DFT results

Within r2SCAN+D3(BJ)-ATM, rhombohedral LiAuH2 (#166) is found to have an energy of formation of -0.30 eV per atom.